## amorphous In-Zn oxide (In:Zn = 5:1), O atom (bonded to 1 In and 3 Zn; 2.88 Å from the defect) at an O vacancy holding one H (charge +1; as H on metal; the missing O was bonded to 2 In and 1 Zn; nearest metals Zn at 1.9 Å, In at 2.2 Å, In at 2.5 Å, Zn at 3.2 Å and In at 3.2 Å)
r²SCAN results
remark: not checked against measurements; a learned potential made the glass; without the cell's charged background, about 0.2 eV higher per unit of positive charge; with the core hole its sign may differ
initial-state oxygen 1s core-electron binding energy minus its mean value in the film without defects: 0.35 eV
defect-induced initial-state shift in the O 1s binding energy of the same atom: 0.08 eV

## amorphous oxide of Ga and Zn in the atomic ratio 1:1, O atom (neighbours Ga at 1.80 Å (which has 4 O), Ga at 1.84 Å (4 O), Zn at 2.30 Å (3 O); 3.47 Å from the defect) at an O vacancy holding one H (charge -1; as H on metal; the missing O was bonded to 1 Ga and 3 Zn; nearest metals Zn at 1.7 Å, Ga at 1.7 Å, Zn at 1.8 Å, Zn at 2.1 Å and Zn at 3.7 Å)
r²SCAN results
remark: not checked against measurements; a learned potential made the glass; it may ionize in a larger cell; metals trap two of the electrons; without the cell's charged background, about 0.2 eV higher per unit of positive charge; with the core hole its sign may differ
initial-state oxygen 1s core-electron binding energy minus its mean value in the film without defects: -0.22 eV
defect-induced initial-state shift in the O 1s binding energy of the same atom: -0.56 eV

## amorphous oxide of In and Ga in the atomic ratio 2:1, O atom (bonded to 4 In; 3.07 Å from the defect) at an O vacancy holding one H (charge -1; as H on metal; the missing O was bonded to 2 In and 1 Ga; nearest metals In at 1.6 Å, Ga at 1.8 Å, In at 2.2 Å, In at 3.5 Å and In at 3.5 Å)
r²SCAN results
remark: not checked against measurements; a learned potential made the glass; it may ionize in a larger cell; metals trap two of the electrons, and in HSE06 such forms are almost never as stable as charge +1; without the cell's charged background, about 0.2 eV higher per unit of positive charge; with the core hole its sign may differ
initial-state oxygen 1s core-electron binding energy minus its mean value in the film without defects: 0.10 eV
defect-induced initial-state shift in the O 1s binding energy of the same atom: 0.08 eV

## amorphous oxide of In and Ga in the atomic ratio 1:5, O atom (bonded to 2 Ga; 3.24 Å from the defect) at an O vacancy holding one H (charge -1; as H on metal; the missing O was bonded to 1 In and 2 Ga; nearest metals Ga at 1.3 Å, Ga at 1.8 Å, In at 2.4 Å, Ga at 3.1 Å and Ga at 3.6 Å)
r²SCAN results
remark: not checked against measurements; a learned potential made the glass; the structure isn't a minimum in HSE06; it may ionize in a larger cell; metals trap two of the electrons, and in HSE06 such forms are almost never as stable as charge +1; without the cell's charged background, about 0.2 eV higher per unit of positive charge; with the core hole its sign may differ
initial-state oxygen 1s core-electron binding energy minus its mean value in the film without defects: -1.51 eV
defect-induced initial-state shift in the O 1s binding energy of the same atom: -0.21 eV

## In-Ga-Zn oxide (amorphous, 3:1:1 metal atomic ratio), O atom (bonded to 4 In; 2.47 Å from the defect) at an O vacancy holding one H (charge -1; as H on metal; the missing O was bonded to 3 In and 1 Ga; nearest metals Ga at 1.6 Å, In at 1.8 Å, In at 2.3 Å, In at 2.7 Å and In at 3.4 Å)
r²SCAN results
remark: not checked against measurements; a learned potential made the glass; metals trap two of the electrons, and in HSE06 such forms are almost never as stable as charge +1; without the cell's charged background, about 0.2 eV higher per unit of positive charge; with the core hole its sign may differ
initial-state oxygen 1s core-electron binding energy minus its mean value in the film without defects: -0.01 eV
defect-induced initial-state shift in the O 1s binding energy of the same atom: -0.41 eV

## amorphous oxide of Ga and Zn in the atomic ratio 2:1, O atom (bonded to 2 Ga and 2 Zn; 3.81 Å from the defect) at an O vacancy with one H 2.6 Å away (charge -1; as H on metal; the missing O was bonded to 3 Ga; the metals nearest to the vacant site are Ga at 1.4 Å, Ga at 1.6 Å, Ga at 2.2 Å, Ga at 3.4 Å and Zn at 3.4 Å)
r²SCAN results
remark: not checked against measurements; a learned potential made the glass; metals trap two of the electrons; without the cell's charged background, about 0.2 eV higher per unit of positive charge; with the core hole its sign may differ
initial-state oxygen 1s core-electron binding energy minus its mean value in the film without defects: -0.59 eV
defect-induced initial-state shift in the O 1s binding energy of the same atom: -0.17 eV

## amorphous Ga-Zn oxide (Ga:Zn = 1:2), O atom (bonded to 1 Ga and 3 Zn; 2.96 Å from the defect) at an O vacancy (charge 0; the missing O was bonded to 1 Ga and 3 Zn; nearest metals Zn at 1.7 Å, Zn at 1.8 Å, Zn at 1.9 Å, Ga at 3.0 Å and Zn at 3.2 Å)
r²SCAN results
remark: not checked against measurements; a learned potential made the glass; includes a lasting rearrangement of the glass; with the core hole its sign may differ
initial-state oxygen 1s core-electron binding energy minus its mean value in the film without defects: 0.08 eV
defect-induced initial-state shift in the O 1s binding energy of the same atom: -0.06 eV

## In-Ga-Zn oxide (amorphous, 2:3:1 metal atomic ratio), O atom (bonded to 2 Ga and 1 Zn; 3.48 Å from the defect) at interstitial H (charge +1; as a hydroxyl; nearest metals Ga at 2.5 Å, In at 2.6 Å, Zn at 2.7 Å, In at 2.8 Å and Ga at 2.8 Å)
r²SCAN results
remark: not checked against measurements; a learned potential made the glass; without the cell's charged background, about 0.2 eV higher per unit of positive charge; with the core hole its sign may differ
initial-state oxygen 1s core-electron binding energy minus its mean value in the film without defects: 0.23 eV
defect-induced initial-state shift in the O 1s binding energy of the same atom: 0.14 eV

## amorphous oxide of In and Zn in the atomic ratio 1:2, O atom (bonded to 2 In and 2 Zn; 3.69 Å from the defect) at an O vacancy holding one H (charge -1; as H on metal; the missing O was bonded to 2 In and 2 Zn; nearest metals Zn at 1.9 Å, In at 2.1 Å, In at 2.3 Å, Zn at 2.7 Å and Zn at 3.2 Å)
r²SCAN results
remark: not checked against measurements; a learned potential made the glass; it may ionize in a larger cell; metals trap two of the electrons, and in HSE06 such forms are almost never as stable as charge +1; without the cell's charged background, about 0.2 eV higher per unit of positive charge; with the core hole its sign may differ
initial-state oxygen 1s core-electron binding energy minus its mean value in the film without defects: 0.28 eV
defect-induced initial-state shift in the O 1s binding energy of the same atom: 0.05 eV

## amorphous In-Ga oxide (In:Ga = 1:2), O atom (bonded to 1 In and 3 Ga; 2.51 Å from the defect) at an O vacancy (charge +2; the missing O was bonded to 2 In and 2 Ga; nearest metals In at 2.0 Å, Ga at 2.3 Å, Ga at 2.4 Å, In at 2.5 Å and In at 3.5 Å)
r²SCAN results
remark: not checked against measurements; a learned potential made the glass; without the cell's charged background, about 0.2 eV higher per unit of positive charge; with the core hole its sign may differ
initial-state oxygen 1s core-electron binding energy minus its mean value in the film without defects: 0.74 eV
defect-induced initial-state shift in the O 1s binding energy of the same atom: 0.45 eV

## In-Ga-Zn oxide (amorphous, 1:3:6 metal atomic ratio), O atom (bonded to 2 Ga and 1 Zn; 2.57 Å from the defect) at interstitial H (charge -1; as a hydroxyl; nearest metals Zn at 2.4 Å, In at 2.6 Å, Ga at 2.6 Å, Ga at 2.6 Å and Zn at 2.7 Å)
r²SCAN results
remark: not checked against measurements; a learned potential made the glass; metals trap two of the electrons, and in HSE06 such forms are almost never as stable as charge +1; without the cell's charged background, about 0.2 eV higher per unit of positive charge; with the core hole its sign may differ
initial-state oxygen 1s core-electron binding energy minus its mean value in the film without defects: -0.14 eV
defect-induced initial-state shift in the O 1s binding energy of the same atom: -0.41 eV

## amorphous In-Zn oxide (In:Zn = 1:3), O atom (of a hydroxyl; neighbours Zn at 1.97 Å (which has 5 O), Zn at 2.00 Å (4 O), Zn at 2.02 Å (4 O); H at 1.000 Å; 1.0 Å from the defect) at interstitial H (charge -1; as a hydroxyl; nearest metals Zn at 2.2 Å, Zn at 2.4 Å, Zn at 2.5 Å, Zn at 2.5 Å and Zn at 2.6 Å)
r²SCAN results
remark: not checked against measurements; a learned potential made the glass; it may ionize in a larger cell; metals trap two of the electrons, and in HSE06 such forms are almost never as stable as charge +1; without the cell's charged background, about 0.2 eV higher per unit of positive charge; with the core hole its sign may differ
initial-state oxygen 1s core-electron binding energy minus its mean value in the film without defects: 0.36 eV
defect-induced initial-state shift in the O 1s binding energy of the same atom: 0.42 eV